Simulation summary

At the PBEsol level, the (10-10) surface of Ba2Pt2Al (space group R-3m) (5.0 Å film) shows a ⟨d$_{NN}$⟩ of 2.697 Å and a shortest nearest-neighbor distance of 2.426 Å.
At the HSE06 level, the (010) surface of CaBiS2Br (space group C2/m) (6.0 Å film) shows a ⟨d$_{NN}$⟩ of 2.647 Å, a distance between the top and bottom atomic planes of the slab of 4.142 Å and a shortest nearest-neighbor distance of 2.369 Å.